Simulation summary

TiNbN (space group P3m1) | r2SCAN | closest Ti–N contact distance: 2.09 angstrom | closest Nb–N contact distance: 2.19 angstrom
Ag₂FeSn₃Se₈ (space group R-3m) | r2SCAN | closest Ag–Se contact distance: 2.58 angstrom | closest Fe–Se contact distance: 2.62 angstrom | closest Sn–Se contact distance: 2.72 angstrom
AgSn₂ (space group I4/mcm) | r2SCAN | shortest Ag–Ag bond length: 2.92 angstrom | closest Ag–Sn contact distance: 3.01 angstrom
HeAs₂O₃ (space group Fd-3m) | r2SCAN+rVV10 | closest As–O contact distance: 1.80 angstrom | closest He–O contact distance: 3.00 angstrom
BaAg₂Sn₂ (space group I4/mmm) | r2SCAN | shortest Ag–Ag bond length: 2.79 angstrom | closest Ag–Sn contact distance: 2.86 angstrom | closest Ba–Ag contact distance: 3.68 angstrom
KLiCdS₂ (space group P3m1) | r2SCAN | closest Li–S contact distance: 2.48 angstrom | closest Cd–S contact distance: 2.50 angstrom | closest K–S contact distance: 3.17 angstrom
Cu3Mn2F12·12H2O (space group P-1) | r2SCAN+U | closest O–H contact distance: 0.97 angstrom | closest H–F contact distance: 1.50 angstrom | closest Mn–F contact distance: 1.82 angstrom | closest Cu–O contact distance: 1.94 angstrom
Sc₆As₂Te₃S (space group C2/m) | r2SCAN | closest Sc–S contact distance: 2.59 angstrom | closest Sc–As contact distance: 2.69 angstrom | closest Sc–Te contact distance: 2.95 angstrom